Computed values

Task: estimate the transition-state theory on PBEsol result for an isolated Al adatom at the A-type step (square microfacet) of Rh(111) (remark: the same calculation in r2SCAN+rVV10 missed its lab check on barriers).
Answer: hop frequency per pathway for crossing the descending step at 25 °C 26000 s⁻¹, hop frequency per pathway for crossing the descending step at 100 °C 1.1e+06 s⁻¹, hop frequency per pathway for crossing the descending step at 250 °C 8e+07 s⁻¹ and hop frequency per pathway for crossing the descending step at 400 °C 8.6e+08 s⁻¹

Q: What does transition-state theory on r2SCAN+rVV10 give for a single Zn adatom at a B step (with a triangular microfacet) of Au(111) (remark: this method missed its lab check on barriers; only a scale, as the barrier is under 3 kT)?
A: The hop frequency per pathway for crossing the descending step at 400 °C is 1.5e+11 s⁻¹.

Q: What does transition-state theory on RPBE give for an adsorbed Pt monomer at a type-B step (triangular microfacet) on Co(0001) (remark: the same calculation in r2SCAN+rVV10 missed its lab check on barriers; the adatom is metastable, as it's lower once it enters or rearranges the surface)?
A: The hop frequency per pathway for crossing the descending step at 25 °C is 1000 s⁻¹, the hop frequency per pathway for crossing the descending step at 100 °C is 70000 s⁻¹, the hop frequency per pathway for crossing the descending step at 250 °C is 8.6e+06 s⁻¹ and the hop frequency per pathway for crossing the descending step at 400 °C is 1.2e+08 s⁻¹.

Q: What does transition-state theory on RPBE with r2SCAN+rVV10's prefactor give for a single Zn adatom at an A step (with a square microfacet) of Re(0001) (remark: the same calculation in r2SCAN+rVV10 missed its lab check on barriers; only a scale, as the barrier is under 3 kT)?
A: The hop frequency per pathway for crossing the descending step at 400 °C is 1.6e+11 s⁻¹.